First-principles data

Crystal & System & Theory & Remark & Platinum-195 hyperfine interaction principal value of least magnitude [MHz] & ¹⁹⁵Pt principal hyperfine coupling constant (second largest in magnitude) [MHz] & Largest-magnitude principal value of the ¹⁹⁵Pt hyperfine tensor [MHz] & Core-polarisation contribution to the ¹⁹⁵Pt Fermi-contact hyperfine constant [MHz] \\
\hline
diamond cubic silicon & Se-Pt pair (SeSi–PtSi), charge +1, spin 1/2, about C1 symmetry, nucleus: Pt with 3 Si at 2.32 to 2.34 Å and 1 Se at 2.52 Å, part of the defect and with the most spin & HSE06 hybrid DFT & transition-metal guests' couplings missed their lab check; sensitive to the k-mesh; much of the isotropic part may be the PAW potential's error; rough, as it's sensitive to the k-mesh; the orbital term is left out, and may be large & 296 & -558 & -640 & -112 \\